Simulation summary

crystal & system & theory & remark & ΔE$_{TS}$ relative to a lone neutral passivated DB and HF gas [eV] \\
\hline
dangling bond of N3≡Ga• type near the SiO$_{2}$ interface with both polar faces of GaN & 0.7 Å into the GaN from interface 1, the Ga face, (0001), of GaN against SiO2, total charge 0, reaction: Ga-H + HF → Ga-F + H2 & r2SCAN & one path at one site in one model; the H2 is bound to the site; an end point may not be fully relaxed; more than one step, with one saddle converged; not checked against measurements & 0.07 \\
dangling bond of N3≡Ga• type near the Si$_{3}$N$_{4}$ interface with both polar faces of GaN & 0.6 Å into the GaN from interface 1, the Ga face, (0001), of GaN against Si3N4, total charge 0, reaction: among the atoms of Ga-H + HF, a step that breaks Ga-H, Ga-F, Si-F and N-H and forms Ga-F and H-H & RPBE & one path at one site in one model; a more direct path may be much lower; not checked against measurements & 1.52 \\